Computed values

Within HSE06, CsRbEu₂Bi₂ (space group P4mm) is found to have a theoretical band gap of 1.2 eV.

C₁₀H₁₂CdO₈ (space group C2/c) was studied in HSE06, where its theoretical band gap equals 4.6 eV.

Within HSE06, Zr3Ni3As4 (space group I-43d) is found to have a theoretical band gap of 1.1 eV.

Within HSE06, Y₂Au₅F₂₁ (space group P2/c) is found to have a theoretical band gap of 4.2 eV.

Within r2SCAN+rVV10, Ni2FeTe3 (space group P21/m) is found to have a theoretical band gap of 0.0 eV.

Within HSE06, YScSe₃ (space group C2) is found to have a theoretical band gap of 1.5 eV.

Within HSE06, Fr₃PaS₄ (space group Cmmm) is found to have a theoretical band gap of 2.3 eV.

Within HSE06, MgPt₅Au₂ (space group I4/mmm) is found to have a theoretical band gap of 0.0 eV.

Within HSE06, LiSO₃Br (space group C2/m) is found to have a theoretical band gap of 5.0 eV.

Li₂VCl₄ (space group Cmmm) was studied in HSE06, where its theoretical band gap equals 4.5 eV.

Within HSE06, BaEuGa₄O₈ (space group Imm2) is found to have a theoretical band gap of 0.7 eV.

Within HSE06, BiAlSeCl4 (space group I-4) is found to have a theoretical band gap of 3.4 eV.

Within HSE06, AuPS₂ (space group Pm) is found to have a theoretical band gap of 1.4 eV.

Within HSE06, C₂₂H₁₀N₈PtS₈ (space group P1̄) is found to have a theoretical band gap of 0.9 eV.

SrPd2Sn2 (space group C2/m) was studied in r2SCAN, where its theoretical band gap equals 0.0 eV.

Within HSE06, Cs2ThBr5Cl (space group I4mm) is found to have a theoretical band gap of 5.2 eV.

Within r2SCAN+U, Ca2HoUO6 (space group R3) (remark: 4f levels left out) is found to have a theoretical band gap of 2.8 eV.

Within HSE06, Fe₅Ti₃O₁₂ (space group P1) is found to have a theoretical band gap of 1.7 eV.

C₃₁H₁₆BF₁₃N₂ (space group P1) was studied in HSE06, where its theoretical band gap equals 2.0 eV.

CaCd5Cl12 (space group C2/m) was studied in HSE06, where its theoretical band gap equals 5.1 eV.

Within HSE06, C₁₀H₁₂N₂O₃S (space group P1̄) is found to have a theoretical band gap of 3.2 eV.

Within HSE06, SrCuZnF₆ (space group C2) is found to have a theoretical band gap of 4.8 eV.

Within r2SCAN, Y₂NiPt₄Al₃ (space group P4̄m2) is found to have a theoretical band gap of 0.0 eV.

Within HSE06, CaSeO3 (space group Pnma) is found to have a theoretical band gap of 5.7 eV.

Within HSE06, Ca₂Pd₂Sn (space group Immm) is found to have a theoretical band gap of 0.0 eV.

Within HSE06, YUO₄ (space group R3̄m) is found to have a theoretical band gap of 2.7 eV.

Na₂HgGeBr₆ (space group R3) was studied in HSE06, where its theoretical band gap equals 3.0 eV.

La₂Co₂In₂C (space group C2/m) was studied in r2SCAN, where its theoretical band gap equals 0.0 eV.

Within HSE06, Pt₆InSb (space group P4/mmm) is found to have a theoretical band gap of 0.0 eV.

Within r2SCAN+U, AcCoTcO₆ (space group P312) is found to have a theoretical band gap of 0.7 eV.

ScMg₂Au₂Zn₂ (space group R3̄m) was studied in r2SCAN, where its theoretical band gap equals 0.0 eV.

Within HSE06, FeSb₂O₆ (space group P4₂/mnm) is found to have a theoretical band gap of 0.3 eV.